Computed values

| formula | case | method | remark | result |
|---|---|---|---|---|
| amorphous InGaZnO4 of low density (5.24 g/cm³) | O atom (bonded to 2 Ga and 1 Zn; 3.58 Å from the defect) at interstitial H (charge -1; as a hydroxyl; nearest metals Zn at 2.7 Å, In at 2.7 Å, Ga at 3.0 Å, Ga at 3.1 Å and In at 3.2 Å) | LAK on r²SCAN geometries | such values missed their lab check; a learned potential made the glass; metals trap two of the electrons, and in HSE06 such forms are almost never as stable as charge +1; includes a lasting rearrangement of the glass | ¹⁷O quadrupolar coupling constant C_Q 4.19 MHz |
| amorphous In-Ga-Zn oxide (In:Ga:Zn = 2:1:1) | O atom (bonded to 1 In, 1 Ga and 1 Zn; 3.60 Å from the defect) at interstitial H (charge -1; as a hydroxyl; nearest metals In at 2.4 Å, In at 2.6 Å, Zn at 2.6 Å, In at 2.6 Å and In at 3.3 Å) | HSE06 on r²SCAN geometries | such values missed their lab check; a learned potential made the glass; it may ionize in a larger cell; metals trap two of the electrons, and in HSE06 such forms are almost never as stable as charge +1 | ¹⁷O quadrupolar coupling constant C_Q 5.93 MHz |
| non-crystalline In-Zn oxide of metal composition In:Zn = 1:1 | O atom (bonded to 2 In and 1 Zn; 3.42 Å from the defect) at an O vacancy (charge 0; the missing O was bonded to 3 In and 1 Zn; nearest metals In at 2.0 Å, In at 2.4 Å, Zn at 2.6 Å, In at 2.8 Å and Zn at 3.4 Å) | r²SCAN | such values missed their lab check; a learned potential made the glass | ¹⁷O quadrupolar coupling constant C_Q 5.25 MHz; EFG tensor asymmetry 0.42 |
| amorphous indium gallium zinc oxide with an atomic ratio of In:Ga:Zn = 3:1:2 | O atom (bonded to 2 In, 1 Ga and 1 Zn at 1.93 to 2.31 Å), defect-free, quenched sample 1 | LAK on r²SCAN geometries | such values missed their lab check; a learned potential made the glass; the sign means little, as η is near 1 | ¹⁷O quadrupolar coupling constant C_Q 4.23 MHz |